SrTe2F11 in Ibam by DFT (r2SCAN) => effective mass of electrons 19.00 m_e
Sr2CuO2F2 in I4/mmm by DFT (r2SCAN) => effective mass of electrons 1.10 m_e
Sm4Mo4O11 in Pbam by r2SCAN+U => effective mass of electrons 17.00 m_e
α-FeSO4 in Cmcm by r2SCAN+U => effective mass of electrons 13.00 m_e
C12H9I2N3Pb in Cc by r2SCAN+rVV10 => effective mass of electrons 3.10 m_e
NaAgMnBr6 in P312 by r2SCAN+U+rVV10 => effective mass of electrons 4.60 m_e
C23H27N3O3S in P1 by r2SCAN+rVV10 => effective mass of electrons 1.30 m_e
Mg2Nb2O7 in C2/m by DFT (r2SCAN) => effective mass of electrons 2.40 m_e
CmTe2O5Br in I4/mmm by r2SCAN+rVV10 => effective mass of electrons 0.71 m_e
C6H8N6 in C2/c by r2SCAN+rVV10 => effective mass of electrons 4.30 m_e
La2CuTiS5 in Cmc21 by DFT (r2SCAN) => effective mass of electrons 1.90 m_e
C17H17N3O4 in P1 by r2SCAN+rVV10 => effective mass of electrons 6.10 m_e
Ta3SBr6Cl in P3m1 by r2SCAN+rVV10 => effective mass of electrons 2.80 m_e
Mn(N2H4)(SO4) in Pccn by DFT (r2SCAN) => effective mass of electrons 32.00 m_e
Li4Mn3Cr(PO4)4 in Pm by r2SCAN+U => effective mass of electrons 4.70 m_e
In2CrVO6 in R3 by r2SCAN+U => effective mass of electrons 1.50 m_e